First-principles data

Calculations on cubic H<sub>8</sub>PNF<sub>2</sub> (F-43m) with GW (G₀W₀@PBEsol) yield a computed band gap of 8.55 eV.
Calculations on Ni3SnN (Pm-3m) (+1.5% biaxial strain in the (111) plane) with PBEsol yield a lowest optical phonon frequency at Γ (imaginary shown as negative) of -63.82 cm-1.
With PBEsol, we obtain for tetragonal InZnY<sub>2</sub> (P4/mmm) an elastic stiffness constant C<sub>13</sub> of 55.40 GPa, an elastic stiffness constant C<sub>33</sub> of 90.98 GPa, an elastic stiffness constant C<sub>44</sub> of 56.18 GPa, a ν<sub>VRH</sub> of 0.270, a polycrystalline longitudinal sound velocity of 4.278 km s⁻¹ and a polycrystalline transverse sound velocity of 2.402 km s⁻¹.
With HSE06, we obtain for trigonal WGaScO<sub>6</sub> (P-31c) (cell parameters taken from ScInWO<sub>6</sub>) a lowest optical phonon frequency at Γ (imaginary shown as negative) of -125.0 cm-1.
With rVV10, we obtain for trigonal Pt<sub>2</sub>TiS<sub>2</sub>Se<sub>4</sub> (P3m1) an elastic stiffness constant C<sub>33</sub> of 34.97 GPa, an elastic stiffness constant C<sub>44</sub> of 17.29 GPa and a ν<sub>VRH</sub> of 0.264.
Calculations on Zn2SnSiAs4 (I-42m) (-1.6% biaxial strain in the (001) plane) with r2SCAN yield a lowest optical phonon frequency at Γ (imaginary shown as negative) of 70.27 cm-1.
With r2SCAN, we obtain for orthorhombic Al<sub>5</sub>GaAs<sub>6</sub> (Pmm2) a polycrystalline transverse sound velocity of 3.390 km s⁻¹ and a Θ<sub>D</sub> (elastic) of 394.9 K.
With r2SCAN+D3(BJ), we obtain for 1T-VTe<sub>2</sub> (P-3m1) (-4.5% equibiaxial strain in (0001), other strain components zero) a lowest optical phonon frequency at Γ (imaginary shown as negative) of 95.78 cm-1.
With HSE06, we obtain for C15 Cr<sub>2</sub>Ta (ε_[111] = +2%, uniaxial) a computed band gap of 0.00 eV.
With HSE06, we obtain for trigonal B<sub>2</sub>Al<sub>4</sub>AsSb<sub>5</sub> (P3m1) a ΔH<sub>f</sub> of 0.03 eV/atom.
With r2SCAN, we obtain for AuGaSe2 (I-42d) a D<sub>calc</sub> of 7.184 g/cm^3, a ⟨d<sub>NN</sub>⟩ of 2.479 angstrom, a cell parameter a of 5.914 angstrom, a unit-cell edge length c of 11.22 angstrom and a mean distance d<sub>avg</sub> of the 4 nearest atoms from the Au site of 2.605 angstrom.
With PET-OMat-S (machine-learned potential), we obtain for Mg2LaScMn4Al2 (#21) an incompressibility of 69 GPa.
Calculations on orthorhombic SnCa<sub>2</sub>Sb<sub>2</sub> (Immm) with r2SCAN+SOC yield a V/N of 29.5 A^3/atom.
With MACE-MPA-0 (machine-learned potential), we obtain for rhombohedral Nb<sub>2</sub>VC<sub>2</sub> (R-3m) an incompressibility of 281 GPa.
With MACE-MPA-0 (machine-learned potential), we obtain for HfZr3Mo6Cr2 (R3m) an incompressibility of 170 GPa.
With r2SCAN, we obtain for trigonal PbRbSbCl<sub>6</sub> (P312) (remark: without LO-TO splitting) a maximum zone-center phonon frequency (no LO-TO splitting) of 242 cm-1.